First-principles data

At the r²SCAN+rVV10 with HSE06 band edges level, a vacancy on the Se sublattice in Sr2Si2Se5 [P21/c] (site 4e at 0.09 0.08 0.94) (remark: further charges may be stable) shows a transition level above valence band (+2/0) of 0.67 eV, a transition level below conduction band (+2/0) of 2.18 eV, a transition level above valence band (0/-1) of 2.32 eV, a transition level below conduction band (0/-1) of 0.53 eV, a transition level above valence band (-1/-2) of 2.38 eV and a transition level below conduction band (-1/-2) of 0.47 eV.
According to DD-RSH-CAM, Nb on C's site in 4H-SiC [P63mc] (site 2a at 0 0 0.19) has a transition level above valence band (+2/+1) of 1.54 eV, a transition level below conduction band (+2/+1) of 1.81 eV, a transition level above valence band (+1/0) of 2.57 eV, a transition level below conduction band (+1/0) of 0.79 eV, a transition level above valence band (0/-1) of 2.77 eV and a transition level below conduction band (0/-1) of 0.58 eV.